Simulation summary

Calculations on tetragonal UFe₂Si₂ [I4/mmm, No. 139] with PET-OMat-S (machine-learned potential) yield a V/N of 14.4 Å3/atom.
With r2SCAN-L, we obtain for neutral interstitial Tl (Tlᵢ) in trigonal RbHgTlCl₆ [P312, No. 149] (calculated in a cell of 27 atoms) a computed largest gap near EF of 1.974 eV and a computed HOMO-LUMO energy gap ΔEHL of 0.000 eV.
With DFT-r2SCAN, we obtain for tetragonal SnGe₂Si₅ [I-42m, No. 121] a computed largest gap near EF of 0.697 eV and a computed HOMO-LUMO energy gap ΔEHL of 0.697 eV.
Calculations on a Cd-on-Ge substitution (Cd(Ge)) (6-fold site) in rhombohedral Al₆Ge₅ [R-3c, No. 167] (on 1 of 20 sublattice sites) with PET-OMAD-S (machine-learned potential) yield a ΔE_sub of 1.26 eV.
With PBEsol+DMFT, we obtain for orthorhombic Ca₃CrN₃ [Cmcm, No. 63] a computed band gap of 0.00 eV.
With DFT-r2SCAN, we obtain for the (10-10) surface of hexagonal Sc₃Ru₂IrAl₃ [P-62m, No. 189] (5.9 Å thick) a computed band gap of 0.00 eV.
With DFT (LDA), we obtain for orthorhombic Sn₃GeS₄Se₄ [P222, No. 16] a computed band gap of 0.77 eV.
Calculations on tetragonal CdZnSn₂As₄ [I-4, No. 82] with DFT-r2SCAN yield a unit-cell edge length a of 5.993 Å and a unit-cell parameter c of 11.94 Å.
Calculations on a free-standing 2D crystal of rhombohedral VTe₂H [R3m, No. 160] (2L) with rVV10 yield a CBM effective mass of 0.70 m_e.
With DFT-HSE06, we obtain for cubic Ga₄PSb₃ [P-43m, No. 215] (remark: doubtful: it includes the strain energy of another functional's geometry) a formation energy of -0.26 eV/atom.
Calculations on a neutral N vacancy (site 3 of 4) in V3Mo5N8 [P2/m] (32-atom cell) with optB88-vdW yield a density of states N(E) averaged over approximately EF ± 0.4 eV of 0.417 states/eV per atom.
Calculations on the (100) surface of tetragonal InAl₄Sb₅ [I-4, No. 82] (9.8 Å thick) with DFT-HSE06 yield an ionization energy of 4.94 eV.
Calculations on the (010) surface of monoclinic B₃PAsSb [Cm, No. 8] (3.4 Å thick) with DFT-PBEsol yield a specific surface energy of 1.18 J/m2.
Calculations on six-layer hexagonal barium ruthenium trioxide with optB88-vdW yield a density of states N(E) averaged over approximately EF ± 0.4 eV of 0.665 states/eV per atom.
With DFT-r2SCAN, we obtain for the (001) surface of orthorhombic ScPtGe [Pnma, No. 62] (14.8 Å thick) a mean nearest-neighbour distance of 2.585 Å, an extent of the slab's atomic coordinates along the surface normal of 13.49 Å and a shortest interatomic distance of 2.460 Å.
Calculations on Pb substituting for Bi (site 2 of 4) in La4Ni3Bi8 [P-4m2] (1 in 16) with r2SCAN+rVV10+SOC (remark: doubtful: it includes the strain energy of another functional's geometry) yield a ΔE_sub of 0.36 eV.
With DFT-PBEsol, we obtain for MgIn2Ru3Co6C3 [C2/m] a ρ_calc of 9.044 g/cc, a mean nearest-neighbour distance of 2.078 Å, a unit-cell edge length a of 9.633 Å, a b of 5.387 Å, a unit-cell parameter c of 6.706 Å and a β angle of the conventional unit cell of 92.53 degrees.
With AM05, we obtain for a Ni-on-Co substitution (Ni(Co)) in tetragonal SrCo₂C₂ [I4/mmm, No. 139] (on 1 of 10 sublattice sites) a density of states N(E) averaged over approximately EF ± 0.4 eV of 0.329 states/eV per atom.
With HSEsol, we obtain for the (001) surface of AgNO3 [P21212] (15.3 Å film) a computed band gap of 3.92 eV.
With DFT-r2SCAN, we obtain for Pb substituting for Bi in Au2SnBi [P-6m2] (1 in 8) a unit-cell edge length a of 4.481 Å, a unit-cell parameter c of 5.636 Å, a doped-site bond distance d_avg, averaged over the 6 nearest neighbours of 2.960 Å and a change in average atomic volume of -0.075 %.
Calculations on TaPd9Ga2 [I4/mmm] with DFT-r2SCAN yield a unit-cell edge length a of 5.520 Å, a unit-cell parameter c of 23.39 Å, a ρ_calc of 11.91 g/cc, a mean nearest-neighbour distance of 2.724 Å and a mean Ga–neighbor distance (12 nearest neighbors) of 2.762 Å.
Calculations on Ge substituting for Si in CrB-type YSi [Cmcm] (1 in 16) with DFT-HSE06 (remark: doubtful: it includes the strain energy of another functional's geometry) yield a ΔE_sub of -0.09 eV.
Calculations on neutral interstitial He (Heᵢ) in double perovskite Ba₂LuSbO₆ (40-atom cell, chemical potentials of the pure elements) with DFT-r2SCAN yield a defect formation energy of 1.63 eV.
Calculations on tetragonal LaSnSe [P4/nmm, No. 129] with HSE12 yield a density of states N(E) averaged over approximately EF ± 0.2 eV of 0.340 states/eV per atom.
Calculations on tetragonal MnFe₂Co₃ [P4/mmm, No. 123] with PBEsol+DMFT yield a maximum dynamically screened moment of a d shell in the paramagnetic state of 3.402 Bohr magnetons and a largest instantaneous d-shell magnetic moment of 3.594 Bohr magnetons.
Calculations on hexagonal Zr₄SnC₂Se [P-6m2, No. 187] with DFT-PBEsol yield a V/N of 16.8 Å3/atom.
Calculations on the (11-20) surface of Mg2SeTe [R-3m] (10.0 Å film) with DFT (LDA) yield an EA of 4.29 eV.
With DFT-r2SCAN, we obtain for a S-on-P substitution (S(P)) (site 3 of 4) in monoclinic In₇P₄As₂Sb [Cm, No. 8] (on 1 of 12 sublattice sites) a unit-cell edge length a of 7.463 Å, a b of 4.296 Å, a unit-cell parameter c of 24.61 Å, a doped-site bond distance d_avg, averaged over the 4 nearest neighbours of 2.678 Å and a change in average atomic volume of 0.822 %.
Calculations on Si substituting for N (site 3 of 4) in Y6ScInN8 [P2/m] (1 in 16) with DFT-HSE06 yield a ΔE_sub of 5.23 eV.
With r2SCAN+D3(BJ), we obtain for a sheet of ScSbSe2Te [Cm] (1 layer) (remark: doubtful) an EA of 4.50 eV.
With v2-sregTM, we obtain for the (100) surface of orthorhombic Ag₅Se₂S [Imm2, No. 44] (10.9 Å thick) a density of states N(E) averaged over approximately EF ± 0.2 eV of 0.512 states/eV per atom.
With DFT-HSE06, we obtain for the (110) surface of orthorhombic WNi₂ [Immm, No. 71] (4.2 Å thick) an E_vac − EF of 4.88 eV.